1. tetragonal SiS2, (110)-oriented surface: r2SCAN surface energy per unit area 0.67 J/m^2
2. BaY2Se4 in Pnma: DD-RSH-CAM with spin-orbit coupling calculated band gap 2.43 eV
3. BiAu3Sr2 in P21/m, No. 11: r2SCAN+rVV10 mass per unit volume 10.35 g/cm^3, energy above the convex hull of competing phases 49 meV atom⁻¹, cohesive energy 3.69 eV/atom, density of states at the Fermi energy 0.44 per eV per atom
4. HgCs2Se2 in I4/mmm, No. 139: HSEsol formation enthalpy -0.99 eV/atom
5. ZnBaTe2O7 in Ama2, No. 40: DD-RSH-CAM with spin-orbit coupling calculated DD-RSH-CAM Eg(min. direct) − Eg(fundamental) 0.02 eV
6. O3-NaScO2 in R-3m: G0W0 with the Bethe-Salpeter equation (from r2SCAN) lowest direct exciton energy (G0W0+BSE) 6.37 eV, calculated exciton binding energy included in the optical gap 1.24 eV
7. Hf3P in P42/n, No. 86: r2SCAN G 81 GPa, E 205 GPa
8. HfBa2O4 in I4/mmm, No. 139: Boltzmann equation in r2SCAN coherence fraction κC/(κP + κC) at 300 K from r2SCAN BTE calculations 6.24 %, κL anisotropy (max/min) at 300 K from the r²SCAN phonon BTE 1.45, worst-direction phonon thermal conductivity kph at 300 K (Boltzmann transport, r2SCAN) 3.54 W m⁻¹ K⁻¹, mean relative spectral width of the phonon modes at 300 K from Boltzmann transport theory at the r²SCAN level 3.19 %, orientationally averaged κ_lat at 300 K from r2SCAN 4.6 W m⁻¹ K⁻¹
9. AgHg2InS4 in Pmn21: r2SCAN bulk modulus K 58 GPa
10. AlSc2Si2 in P4/mbm, No. 127: r2SCAN with the coupling to phonons γ (r2SCAN, with SOC correction if any) 4.62 mJ/(mol K²)
11. PdMgTe in F-43m, No. 216: r2SCAN+rVV10 bulk modulus K 87 GPa
12. ordered Sc2Mg0.5Zn2.5 in P4/mmm, No. 123, (001)-oriented surface: r2SCAN surface energy per unit area 1.17 J/m^2
13. Sn3Hg2Ac2 in C2/m, No. 12: Eliashberg theory (on r2SCAN's linear response, with PBEsol's spin-orbit correction) γ (r2SCAN, with SOC correction if any) 6.95 mJ/(mol K²), r2SCAN superconducting critical temperature from the anisotropic Eliashberg equations with any spin–orbit coupling (SOC) correction applied 0.3 K, electron-phonon coupling constant λ 0.46, superconducting transition temperature from isotropic Eliashberg theory 0.3 K, defect-free London length λL calculated with r2SCAN, including the spin-orbit correction if any 76 nm, intrinsic coherence length ξ0 (r²SCAN, SOC-corrected where applicable) 2035 nm
14. Zn2Na3SbO6 in C2/m, No. 12: HISS HISS-predicted energy gap 5.01 eV, calculated HISS minimum direct gap minus fundamental gap 0.13 eV
15. RhCaAs2 in Pnma, No. 62, (210)-oriented surface: r2SCAN+rVV10 surface energy per unit area 1.00 J/m^2
16. AgGaO2 in Pna21: AMSET without the carriers' screening of phonons (r2SCAN's bands fitted to HSE06's, with spin-orbit coupling) μh (AMSET, 600 K) 0.0 cm²/(V s), AMSET power factor S²σ at optimal hole doping at 600 K 1.4 μW/(cm K²), S (AMSET, p = 10¹⁹ cm⁻³, T = 600 K) 636 μV/K, dimensionless figure of merit at 600 K, optimized over hole concentration, for an assumed phonon thermal conductivity 0.08, μh (AMSET, 600 K, second-best axis) 0.0 cm²/(V s), inverse hole lifetime due to polar phonons in the impurity-free crystal at 600 K 729.8 per ps
17. Sc6VO12 in R-3: Meep, on r2SCAN wire-grid polarizer extinction ratio at 193 nm 35.7 dB, transmittance of the wire-grid polariser at a wavelength of 193 nm 26 %
18. Re2ThSiC in Cmcm, No. 63: r2SCAN formation enthalpy -0.53 eV/atom
19. AuRh2 in P-3m1, No. 164, (01-11)-oriented surface: r2SCAN surface energy per unit area 1.58 J/m^2
20. Fe2TlCl6 in C2/c, No. 15: r2SCAN net magnetization 0.00 μ_B/atom
21. BiLuO3 in R3c, No. 161: HSE06 with spin-orbit coupling where it matters, at 300 K electron density-of-states effective mass (HSE06) 1.71 m0
22. HfSc3O in Pm-3m, No. 221: PBEsol mean atomic volume 17.6 Å^3/atom
23. SnRb2As2 in Ibam, No. 72: r2SCAN formation enthalpy -0.55 eV/atom
24. NiNb4Si in P4/mcc, No. 124: r2SCAN mean atomic volume 15.9 Å^3/atom